{"formula": "the gas-phase protolysis SiBrI3 + HI → SiI4 + HBr", "xc": "transition-state theory with Eckart tunneling on PBE0-D3(BJ)//ωB97X-D3(BJ)", "remark": "the same calculation in ωB97M-V missed its lab check on rates", "log₁₀[k_∞(100 °C)/(cm³ molec⁻¹ s⁻¹)]": -34.8, "log₁₀[k_∞(200 °C)/(cm³ molec⁻¹ s⁻¹)]": -30.2, "log₁₀[k_∞(300 °C)/(cm³ molec⁻¹ s⁻¹)]": -27.2, "log₁₀[k_∞(400 °C)/(cm³ molec⁻¹ s⁻¹)]": -25.1}
{"formula": "gas-phase ligand-exchange reaction ReF₆ + BCl₃ → ReClF₅ + BCl₂F", "xc": "transition-state theory with Eckart tunneling on PBE0-D3(BJ)//ωB97X-D3(BJ)", "remark": "not checked against measurements; strong spin-orbit coupling is left out", "log₁₀[k_∞(100 °C)/(cm³ molec⁻¹ s⁻¹)]": -27.1, "log₁₀[k_∞(200 °C)/(cm³ molec⁻¹ s⁻¹)]": -24.5, "log₁₀[k_∞(300 °C)/(cm³ molec⁻¹ s⁻¹)]": -22.8, "log₁₀[k_∞(400 °C)/(cm³ molec⁻¹ s⁻¹)]": -21.5}